DFT results

With DFT (PBE), we obtain for a sheet of MoSTe (+3% biaxial strain in its plane) (remark: doubtful) an E_vac − E_CBM of 3.77 eV.

Calculations on TiTa2NbC4 (space group P2/m) (+1.6% uniaxial strain along [010]) with DFT (r2SCAN) yield a density of states within about 0.2 eV of the Fermi energy of 0.316 states/eV per atom.